Computed values

| crystal | method | remark | E_a from the adsorbed reactant [eV] |
|---|---|---|---|
| CH₃CH₂CH₂CH₂* → CH₃CH₂CH₂CH* + H* on Ru(101̄5) | rev-vdW-DF2 | this method missed its lab check | 0.47 |